Al(CH3)3 adsorbed on Al/Cu-terminated η2-CuAl(001) (axes b < c < a) was studied in rev-vdW-DF2, where its shortest interfacial Al–Cu bond, adsorbate Al to surface Cu equals 2.37 Å, its minimum Al(ads)-Al(surf) bond distance equals 2.73 Å, its shortest interfacial C–Al bond, adsorbate C to surface Al equals 2.18 Å and its longest aluminum-carbon bond length in the adsorbate equals 2.20 Å.